Simulation summary

formula & space group & method & remark & direction-averaged hole mass m$_h$ (harmonic mean) [m₀] \\
\hline
BeZnS2 & P3m1 & r2SCAN meta-GGA & - & 0.577 \\
ThSr$_2$S$_4$ & #65 & MGGAC & doubtful & 1.670 \\